Crystal; System; Functional; Hf–N(ligand) distance (mean) [Å]; Average Hf–O distance to the hydroxo ligands [Å]; Mean Hf–O(H2O) bond length [Å]; Number of solute–H···OH₂ hydrogen bonds to the outer waters; Number of solute–outer water hydrogen bonds with the solute as acceptor
[Hf(NCS)(OH)3(H2O)2](aq); "octahedral, singlet, ligand bound by 1 N; ligand, in any protonation state: thiocyanate"; B3LYP-D4/C-PCM with 12 explicit outer waters; 2.220; 2.030; 2.292; 6; 7